| Compound | Symmetry | System | Method | Remark | Result |
|---|---|---|---|---|---|
| ZrPt7Si8 | Pm | - | r²SCAN | - | mean bond length between the Zr site and its 10 nearest neighbours 2.787 Å |
| PdCo3Na2O6 | C2/m | - | PBE+U | - | unit cell dimension a 10.44 Å; unit-cell parameter b 6.015 Å; unit-cell edge length c 6.560 Å; β (conventional cell) 122.2 deg |
| TiSi2O6 | C222 | (100) biaxial strain, ε = -1.5% | optB88-vdW | doubtful: the cell isn't fully relaxed | m_h* (harmonic average over directions) 2.002 m_e; total energy per atom referenced to zero strain 3.625 meV per atom; direction-averaged in-plane stress σ_ip (positive for tension) -2.226 GPa |
| Al7Co | Pmmm | - | PBEsol | - | density of states within about 0.2 eV of the Fermi energy 0.360 states/eV per atom |